First-principles data

Within LAK on r2SCAN geometries, a Zn atom (bonded to 4 O at 1.90 to 2.00 Å) in InGaZnO4 (amorphous, low density, 5.53 g/cm³) (quenched structure 7, no defects) (remark: such values missed their lab check; a learned potential made the glass) is found to have a quadrupole coupling C_Q of ⁶⁷Zn of 24.5 MHz.